First-principles data

According to DD-r2SCAN, an As_{Si}-v_{C} pair in 4H-SiC (at the h site of Si and the k site of C, spin moment 1 μB in charge state 0 and 0 μB in charge state -1) has an acceptor ionization energy (0/-) of 2.60 eV and a (0/-) charge transition level below the CBM of 0.90 eV.
At the r²SCAN level, a Sb_{Si} center in low quartz (SiO2) (minimum-energy configuration at every charge state) (remark: not checked against measurements) shows a (+/0) charge transition level above the VBM of 2.68 eV, a ∂(ε(+1/0) − E_VBM)/∂P of 76 meV/GPa and a pressure coefficient of the energy separation from the (+1/0) level up to the CBM of 17 meV/GPa.
At the DD-r2SCAN level, a Rh_{Si} center in zinc-blende SiGe in F-43m, cubic (ordered alloy, ground-state structure in each charge state) (remark: the same atoms are lower as another defect; not checked against measurements) shows a (+/0) charge transition level above the VBM of 0.50 eV, a ∂(ε(+1/0) − E_VBM)/∂P of -1 meV/GPa and a pressure coefficient of the energy separation from the (+1/0) level up to the CBM of -15 meV/GPa.
At the G₀W₀@r2SCAN + r2SCAN relaxation energies level, a Si_{Ca} center in fluorite CaF2 (remark: the host's gap may be too narrow; not converged with the cell's size; not checked against measurements) shows a (2+/0) charge transition level above the VBM of 7.53 eV and an acceptor ionization energy (0/-) of 9.63 eV.
At the DD-r2SCAN level, an As_{O} center in β-Ga2O3 (3-fold Ga-coordinated O site, mean distance 1.87 Å, total magnetic moment 1 μB for q = +2 and 0 μB for q = +1, metastable configuration for q = +2) (remark: one charge is never the lowest (negative U)) shows a (2+/+) charge transition level above the VBM of 1.87 eV and a (2+/+) charge transition level below the CBM of 3.67 eV.
At the DD-RSH-CAM level, Sn on Hf's site in HfO2 in Pca21 shows a (0/2-) charge transition level above the VBM of 5.26 eV and a (0/2-) charge transition level below the CBM of 1.84 eV.
At the r²SCAN level, a Mn_{Ge} center in diamond-cubic Ge (N↑ − N↓ equivalent to 3 μB at q = 0 and 4 μB at q = -1) (remark: may be a broken-symmetry spin state; depends on the cell's size; this method missed its lab check) shows an acceptor ionization energy (0/-) of 0.18 eV and a (0/-) charge transition level below the CBM of 0.27 eV. Experimentally, Ge (Fd-3m) has a defect level above the valence band of 0.16 eV (for Mn, acceptor, deep level) and a defect level below the conduction band of 0.37 eV (for Mn, acceptor, Hall and photoconductivity).
According to r²SCAN, a N_{O} center in cubic Y2O3 (minimum-energy configuration at every charge state) (remark: not checked against measurements) has a (2+/0) charge transition level above the VBM of 0.91 eV, a ∂(ε(+2/0) − E_VBM)/∂P of -8 meV/GPa and a pressure coefficient of the energy separation from the (+2/0) level up to the CBM of 35 meV/GPa.
According to HSE06, an Al_{i} center in diamond cubic Si (remark: a charge may not be stable; a lower state may be missing; this method missed its lab check) has a (2+/+) charge transition level above the VBM of 0.20 eV and a (2+/+) charge transition level below the CBM of 0.94 eV. When Si (Fd-3m) is measured, the defect level above the valence band is 0.17 eV (for Al, interstitial Al, double donor, second donor level (+/++)).
At the DD-r2SCAN level, a C_{N}-P_{Si} pair in beta-Si3N4 in P63/m, hexagonal (minimum-energy configuration at every charge state) (remark: the pair may not be bound; not checked against measurements) shows a (0/2-) charge transition level above the VBM of 5.44 eV, a ∂(ε(0/-2) − E_VBM)/∂P of 18 meV/GPa and a pressure coefficient of the energy separation from the (0/-2) level up to the CBM of -4 meV/GPa.
According to r2SCAN with HSE06 band edges + a polaron self-interaction correction, a F_{O} center in orthorhombic ZrHfO4 in Cmmm, orthorhombic (4g site, 1 × Hf + 2 × Zr at avg. 2.10 Å) (remark: the host's gap may be too narrow; this method missed its lab check) has a (+/0) charge transition level above the VBM of 4.67 eV and a donor ionization energy (+/0) of 0.63 eV.
According to DD-RSH-CAM, a Cl_{i} center in t-Te (remark: an unsure finite-size correction; a lower state may be missing; spin-orbit coupling matters here, and is left out; a charge may not be stable; this method missed its lab check) has a (+/-) charge transition level above the VBM of 0.38 eV and a (+/-) charge transition level below the CBM of 0.06 eV.